At the DFT (r2SCAN) level, an In atom (with a share of the trapped electrons; neighbours O at 2.11, 2.18, 2.18 and 2.30 Å; nearest metal In at 2.89 Å; 2.71 Å from the defect) at interstitial H (charge -1; as a hydroxyl; nearest metals Ga at 2.4 Å, Ga at 2.7 Å, In at 2.7 Å, Ga at 2.8 Å and Ga at 3.1 Å) in amorphous InGaZnO_x (In/Ga/Zn molar ratio 2/1/1) (remark: such values missed their lab check, which had only other elements; a learned potential made the glass; the structure isn't a minimum in HSE06; it may ionize in a larger cell; metals trap two of the electrons, and in HSE06 such forms are almost never as stable as charge +1) shows a ¹¹⁵In C_Q of 256 MHz and a quadrupolar asymmetry parameter η$_Q$ of 0.50.
According to LAK on r2SCAN geometries, an In atom (bonded to 6 O; 2.70 Å from the defect) at interstitial H (charge +1; as a hydroxyl; nearest metals In at 2.5 Å, In at 2.7 Å, In at 2.7 Å, In at 2.7 Å and Zn at 2.7 Å) in amorphous In-Ga-Zn oxide (In:Ga:Zn = 2:2:1) (remark: such values missed their lab check, which had only other elements; a learned potential made the glass; includes a lasting rearrangement of the glass) has a ¹¹⁵In C_Q of -153 MHz.
At the HSE06 on r2SCAN geometries level, an In atom (neighbours O at 2.11, 2.12, 2.22, 2.35 and 2.37 Å; H at 1.94 Å; nearest metal In at 3.29 Å; 1.94 Å from the defect) at an O vacancy holding one H (charge +1; as H on metal; the missing O was bonded to 3 In; nearest metals In at 1.9 Å, In at 2.2 Å, In at 2.8 Å, In at 3.3 Å and In at 3.6 Å) in amorphous In-Ga-Zn oxide (In:Ga:Zn = 10:1:1) (remark: such values missed their lab check, which had only other elements; a learned potential made the glass) shows a ¹¹⁵In C_Q of -115 MHz and a quadrupolar asymmetry parameter η$_Q$ of 0.62.
At the DFT (r2SCAN) level, an In atom (with a share of the trapped electrons; neighbours O at 2.08, 2.09 and 2.18 Å; nearest metal Ga at 2.60 Å; 2.91 Å from the defect) at interstitial H (charge -1; as a hydroxyl; nearest metals Zn at 2.3 Å, In at 2.6 Å, Zn at 2.9 Å, In at 2.9 Å and Ga at 2.9 Å) in low-density a-InGaZnO$_4$ model with ρ = 5.53 g·cm⁻³ (remark: such values missed their lab check, which had only other elements; a learned potential made the glass; metals trap two of the electrons, and in HSE06 such forms are almost never as stable as charge +1) shows a ¹¹⁵In C_Q of -418 MHz and a quadrupolar asymmetry parameter η$_Q$ of 0.35.